- cesium indium bromide CsInBr₂ (R-3m), biaxially strained by +1.5% in the (0001) plane: r2SCAN cell parameter a 5.029 angstrom, unit cell dimension c 23.35 angstrom, mass density 3.969 g/cm3, nearest-neighbor distance averaged over all atoms 3.441 angstrom, shortest bond length from In to its first coordination sphere 3.381 angstrom, longest In–neighbour distance in the first coordination sphere 3.381 angstrom
- ordered Cs₀.₇₅Rb₀.₂₅HSe (P1): MACE-MPA-0 (machine-learned potential) (remark: doubtful: it relaxed to a cell whose proportions differ from the given one's by over 8%) B0 12 GPa
- Rh2Ga2Ge (P-3m1): PBEsol c33 234.1 GPa, c44 48.70 GPa, directionally averaged bare plasma frequency 5.629 eV, intraband plasma energy for polarisation parallel to the basal plane 6.009 eV, ħω_p,c 4.779 eV, ⟨ρλ⟩ (orientational average) 9.747 10⁻¹⁶ Ω m²
- BeZnPb₂Sb₃P (P1): PBEsol theoretical energy band gap 0.00 eV
- rhenium carbide Re₃C (P-6m2): HSE06 mean density of states in a window of roughly ±0.4 eV centred on EF 0.295 states/eV per atom, ω_max(Γ) of the simulation cell 699.9 cm-1
- ordered Hf₀.₅Ti₁.₅P (I4mm): PBEsol E_f -1.17 eV atom⁻¹
- intermetallic NiRu₃Co₄ (C222): r2SCAN E_f 0.16 eV atom⁻¹
- aluminum titanium oxide Al₂Ti₄O₁₁ (P-1): r2SCAN+D3(BJ) ε(0) 11.6